First-principles data

When orthorhombic As2 Se5 in Fdd2, no. 43 is calculated with HSE, the calculated band gap is 2.44 eV.
When rhombohedral Ac2 Br1 Ir1 in R-3m, no. 166 is calculated with r²SCAN, the energy of formation is -1.38 eV/atom.